Computed values

r2SCAN+D4 predicts that triclinic C18H14O2Se2 (#2) (+3% biaxial strain in the (001) plane) has a strain energy of 0.864 meV per atom and an avg. in-plane stress (+ = tension) of 0.376 GPa.

r2SCAN predicts that trigonal AuAgPd2In2 (#156) (+2% biaxial strain in the (0001) plane) (remark: doubtful) has a strain energy of 10.55 meV per atom.

rev-vdW-DF2 predicts that trigonal HfZr2Se6 (#163) (+1% biaxial strain in the (0001) plane) has a strain energy of 1.932 meV per atom and an avg. in-plane stress (+ = tension) of 1.269 GPa.

mBEEF predicts that TiNbN2 (P4/mmm) (-1.6% biaxial strain in the (001) plane) (remark: doubtful) has a strain energy of 11.73 meV per atom.

SevenNet-0 (machine-learned potential) predicts that orthorhombic Ga2AlPAs2 (#44) (-2% biaxial strain in the (010) plane) has a strain energy of 6.895 meV per atom and an avg. in-plane stress (+ = tension) of -2.444 GPa.

PET-MAD-S 1.6 (machine-learned potential) gives hexagonal In2Bi3Sb (#187) (-3% uniaxial strain along [0001]) a strain energy of 4.129 meV per atom and a uniaxial stress σ (positive in tension) of -1.486 GPa.

PET-OMAD-S (machine-learned potential) predicts that orthorhombic strontium molybdate(IV) (+0.8% biaxial strain in the (001) plane) has a strain energy of 1.222 meV per atom and an avg. in-plane stress (+ = tension) of 2.082 GPa.

TM gives double perovskite LiLa2TaO6 (+1.2% shear strain between [100] and [010]) a strain energy of 0.319 meV per atom and a shear stress τ of 0.647 GPa.

PET-OMat-S (machine-learned potential) predicts that orthorhombic Mo2WPt6Cu3 (#65) (+2% biaxial strain in the (001) plane, other dimensions held) has a strain energy of 16.15 meV per atom and an avg. in-plane stress (+ = tension) of 8.339 GPa.

EAM (force field) gives L10 FeNi (#123) (-2.4% uniaxial strain along [001]) a strain energy of 1.770 meV per atom and a uniaxial stress σ (positive in tension) of -2.081 GPa.

PET-OMAD-S (machine-learned potential) predicts that orthorhombic Sc4SbS2 (#63) (-3% biaxial strain in the (001) plane) has a strain energy of 15.75 meV per atom and an avg. in-plane stress (+ = tension) of -4.218 GPa.

MACE-MPA-0 (machine-learned potential) gives In2PbFeCl6 (R-3) (-2.4% uniaxial strain along [11-20], other dimensions held) a strain energy of 1.966 meV per atom and a uniaxial stress σ (positive in tension) of -0.894 GPa.

EAM (force field) gives tetragonal Al4Ni3Ag (#115) (+0.8% uniaxial strain along [001]) a strain energy of 0.185 meV per atom and a uniaxial stress σ (positive in tension) of 0.515 GPa.

MACE-MPA-0+D3(BJ) (machine-learned potential) predicts that monoclinic ruthenium tetroxide (#15) (+0.75% uniaxial strain along [100]) has a strain energy of 0.100 meV per atom and a uniaxial stress σ (positive in tension) of 0.276 GPa.

MACE-MPA-0 (machine-learned potential) gives orthorhombic Sc6FeAg2 (#38) (-0.8% biaxial strain in the (010) plane) (remark: doubtful) a strain energy of 0.424 meV per atom and an avg. in-plane stress (+ = tension) of -0.407 GPa.

PET-OMat-S (machine-learned potential) predicts that Cu3Ti-type Cu3Sn (+4.5% shear strain between [010] and [100]) has a strain energy of 4.866 meV per atom and a shear stress τ of 2.455 GPa.

PBEsol predicts that Rb2MgCdF6 (Fm-3m) (+2% biaxial strain in the (001) plane, other dimensions held) has a strain energy of 5.535 meV per atom and an avg. in-plane stress (+ = tension) of 2.831 GPa.

SevenNet-0 (machine-learned potential) gives tetragonal ScMnPt2 (#123) (-3.6% biaxial strain in the (001) plane) a strain energy of 16.56 meV per atom and an avg. in-plane stress (+ = tension) of -5.377 GPa.

PET-OMat-S (machine-learned potential) gives trigonal In4Ga2N3As3 (#156) (+0.75% biaxial strain in the (0001) plane) a strain energy of 0.766 meV per atom and an avg. in-plane stress (+ = tension) of 0.790 GPa.

r2SCAN gives rhombohedral YIn5AlN7 (#160) (+2% biaxial strain in the (0001) plane, other dimensions held) a strain energy of 13.28 meV per atom and an avg. in-plane stress (+ = tension) of 8.597 GPa.

EAM (force field) gives tetragonal TaCo6Cu (#123) (+3% uniaxial strain along [001]) a strain energy of 3.596 meV per atom and a uniaxial stress σ (positive in tension) of 3.311 GPa.

rev-vdW-DF2 gives monoclinic W2Mo2SeTe7 (#8) (-1% biaxial strain in the (100) plane) a strain energy of 2.590 meV per atom and an avg. in-plane stress (+ = tension) of -1.637 GPa.

SevenNet-0 (machine-learned potential) predicts that hexagonal Hf3Ni3Ge2Si (#189) (+2.4% biaxial strain in the (10-10) plane) has a strain energy of 9.629 meV per atom and an avg. in-plane stress (+ = tension) of 4.283 GPa.

PBEsol gives tetragonal AgCo4 (#87) (+3% biaxial strain in the (001) plane) a strain energy of 9.933 meV per atom and an avg. in-plane stress (+ = tension) of 3.881 GPa.